Simulation summary

With WC, we obtain for VGe2 (space group I4/mmm) a density of states within about 0.2 eV of the Fermi level of 0.424 states/eV per atom and a mean Fermi velocity of 4.890 10⁵ m/s.
Calculations on a hafnium dopant on a tantalum site (next to 8 Ta) in Ta7Mo (space group C2/m) (1 in every 28 substituted) with hybrid DFT (HSE06) yield a density of states within about 0.4 eV of the Fermi level of 0.948 states/eV per atom.
With BLYP, we obtain for MoWIn2O8 (space group P-1) (remark: doubtful: it includes the strain energy of another functional's geometry) an energy of mixing from WInO4 and MoInO4 in the P21/c structure of -14.10 meV/atom.
Calculations on a (10-10) film of Ca2YGa6 (about 13 Å thick ({11-20} on the underlying hexagonal axes), with Cd for the outermost Ca) with DFT (r2SCAN) yield a theoretical band gap of 0.0 eV.
Calculations on Ti6TaAlC4 (space group P-6m2) with HSE12s yield a density of states within about 0.4 eV of the Fermi level of 0.383 states/eV per atom.
Calculations on a cadmium dopant on a lutetium site in pyrochlore Lu2Sn2O7 (1 in every 8 substituted) with r²SCAN+rVV10 (remark: doubtful: the moment doesn't fit the electron count, so bands are partly filled on this k-mesh) yield a net spin moment of the cell of 0.673 μB and a largest spin moment on one atom of 0.057 μB.
Calculations on the (101) surface of Rh3Si (space group I4/mcm) (10.8 Å thick) with rev-vdW-DF2 (remark: doubtful: it includes the strain energy of another functional's geometry) yield a surface energy of 2.3 J/m².
With DFT (r2SCAN), we obtain for Ge11Si (space group P-4m2) a lattice constant a of 4.001 Å and a lattice constant c of 16.91 Å.
With DFT (r2SCAN), we obtain for a neutral nickel antisite on the magnesium site in MgRuNiGa (space group F-43m) (32 atoms per supercell, pure elements as reference) (remark: doubtful) a formation energy of 0.4 eV.
With MACE-MPA-0 (machine-learned potential), we obtain for Au substituting for Pd in Ti6PdIn (space group Pm-3) (1 in 4) a substitution energy of -0.1 eV.
Calculations on a neutral Sn vacancy in CrRh2Sn (space group I4/mmm) (32-atom cell, from the pure elements) with SevenNet-0 (machine-learned potential) yield a formation energy of 2.4 eV.
With DFT (r2SCAN), we obtain for Mn2FeB2 (space group P4/mbm) (remark: doubtful) a lowest optical phonon at the zone centre (negative if imaginary) of 217.3 cm⁻¹.
With BEEF-vdW, we obtain for Sc2ZrTaNi8Ga4 (space group Imm2) (remark: doubtful: it includes the strain energy of another functional's geometry) a formation energy of -0.5 eV per atom.
Calculations on the (100) surface of NbRu5 (space group Cmmm) (5.7 Å film) with DFT-PBEsol yield a density of states within about 0.2 eV of the Fermi level of 1.569 states/eV per atom.
Calculations on the (100) surface of CoPt3Ni2 (space group C2/m) (12.9 Å thick) with DFT (LDA) yield a magnetic moment of 0.7 μB per atom.
Calculations on the (110) surface of AuCu2 (space group I4/mmm) (8.6 Å thick) with N12 (remark: doubtful: it includes the strain energy of another functional's geometry) yield a surface energy of 1.2 J/m².